Calculated properties

monoclinic La3Ga2Si4 (space group C2/m) / r2SCAN / elastic constant (C11): 141 GPa / elastic constant (C12): 68.2 GPa / elastic constant (C13): 15.9 GPa / elastic constant (C22): 145 GPa / elastic constant (C23): 44.6 GPa / elastic constant (C33): 179 GPa